DFT results

- melt-quenched amorphous InGaZnO4 (quench rate 3 K/ps), O atom (bonded to 3 In and 1 Ga at 1.89 to 2.30 Å), defect-free, quenched sample 5: r2SCAN with semicore states (remark: such values missed their lab check; a learned potential made the glass) ¹⁷O QCC (C_Q) -2.04 MHz